reaction Mo((CH3)3CN)2(N(CH3)2)2* → Mo((CH3)3CN)2(N(CH3)2)* + N(CH3)2* on Mo(110) precovered with 9.1 CO per nm², supercell area of 1.75 nm² | harmonic transition-state theory on RPBE//rev-vdW-DF2 (remark: any barrier to entering the layer is left out; may be too fast, as any rise to the separated fragments isn't counted) | log10(reaction probability per collision from the gas) at 300 °C, site blocking by the layer ignored -26.3
formation of Rh(CH2CHCH2)2* and CH2CHCH2* from Rh(CH2CHCH2)3* on rhodium (211) precovered with CO at an areal density of 7.3 × 10¹⁴ cm⁻², supercell area of 1.78 nm² | harmonic transition-state theory on rev-vdW-DF2 (remark: this method missed its lab check on clean surfaces' barriers; any barrier to entering the layer is left out; may be too fast, as any rise to the separated fragments isn't counted) | log10(reaction probability per collision from the gas) at 300 °C, site blocking by the layer ignored 0.0
the reaction HCHO* → HCO* + H* on Ru(0001) precovered with 1.3 hfac per nm², 1.59 nm² cell, hfac: hexafluoroacetylacetonate | harmonic transition-state theory on RPBE//rev-vdW-DF2 (remark: any barrier to entering the layer is left out) | log10(reaction probability per collision from the gas) at 300 °C, site blocking by the layer ignored -0.2
reaction Ir(Me-amd)(CO)2* → Ir(CH3NC(CH3)NCH2)(CO)2* + H* on Ir(111) precovered with 1.9 Me-amd per nm², 1.61 nm² cell, Me-amd: N,N'-dimethylacetamidinate | harmonic transition-state theory on RPBE//rev-vdW-DF2 (remark: may be too fast, as any rise to the separated fragments isn't counted) | log10(reaction probability per collision from the gas) at 300 °C, site blocking by the layer ignored -17.8